[r2SCAN ΔSCF on r2SCAN+rVV10 geometries] amorphous SiO2 with 4.1 OH groups/nm², C atom (bonded to 3 H and Al; one of 2 alike) of intact adsorbed AlMe2Cl, surface concentration Γ = 0.69 nm⁻² (remark: not checked against measurements; one small patch, and a learned potential made the glass; the surface is metastable, as it has a lower form): core-level C 1s binding-energy shift (relative to C bonded to 3 H and Al in gaseous AlMe2Cl) = -1.40 eV, initial-state part of the C 1s shift (relative to C bonded to 3 H and Al in gaseous AlMe2Cl) = -0.91 eV, final-state (screening) part of the C 1s shift (relative to C bonded to 3 H and Al in gaseous AlMe2Cl) = -0.49 eV
[HSE06 ΔSCF on r2SCAN+rVV10 geometries] Si0.5Ge0.5(100)-(2×1), with one H on each dimer atom, C atom (in C4H9O; bonded to 2 H, O and C) of reacted butanal (turned into C4H9O (with H from the slab, on Si)), coverage 0.82 per nm² (remark: not checked against measurements; one random arrangement of the alloy; other products may be lower): core-level C 1s binding-energy shift (relative to C bonded to H, O and C in gaseous butanal) = -3.03 eV
[r2SCAN ΔSCF on r2SCAN+rVV10 geometries] hydroxylated monoclinic HfO2 (-111) facet with 2.3 terminal OH and 2.3 μ-OH groups per nm², C atom (bonded to 3 H and Si; one of 3 alike) of intact adsorbed SiMe3(NMe2), surface concentration Γ = 0.76 nm⁻² (remark: not checked against measurements): core-level C 1s binding-energy shift (relative to C bonded to 3 H and Si in gaseous SiMe3(NMe2)) = -0.15 eV, initial-state part of the C 1s shift (relative to C bonded to 3 H and Si in gaseous SiMe3(NMe2)) = 0.71 eV, final-state (screening) part of the C 1s shift (relative to C bonded to 3 H and Si in gaseous SiMe3(NMe2)) = -0.86 eV
[RPBE ΔSCF on r2SCAN+rVV10 geometries] clean Ru(0001), C atom (in C5H7CuO2; bonded to 3 H and C; C-C 1.50 Å) of the adsorbed product of the step Cu(acac)2 → Cu(acac)* + acac*, surface concentration Γ = 0.99 nm⁻² (remark: not checked against measurements; the product may have lower forms): core-level C 1s binding-energy shift (relative to C bonded to 4 H in gaseous CH4, after adding the adsorbate-free surface's work function) = -1.03 eV